Calculated properties

HSE06 ΔSCF on r2SCAN+rVV10 geometries gives a surface Ga atom (bonded to 3 O, and to Cl of the adsorbate; level with the adsorbate-free surface's top heavy atom) beside intact adsorbed MoO2Cl2 on bare (010)-oriented β-Ga2O3 surface (coverage 0.73 × 10¹⁴ cm⁻²) (remark: its lab check passed, but had no case like this; the surface is metastable, as it has a lower form; its calibration, in a metal, may not carry over; at best metastable, as a reacted form is lower) a core-level Ga 2p3/2 binding energy (from the vacuum level of the adsorbate-free surface, calibrated to one measured line) of 1123.29 eV. HSE06 ΔSCF on r2SCAN+rVV10 geometries gives a surface Ga atom (bonded to 3 N, and to O of the adsorbate; level with the adsorbate-free surface's top heavy atom; Ga-N 1.91 to 1.94 Å, Ga-adsorbate O 2.08 Å) beside intact adsorbed CO2 on bare GaN (10-10) substrate (coverage 1.01 × 10¹⁴ cm⁻²) (remark: its lab check passed, but had no case like this; its calibration, in a metal, may not carry over) a core-level Ga 2p3/2 binding energy (from the vacuum level of the adsorbate-free surface, calibrated to one measured line) of 1122.74 eV.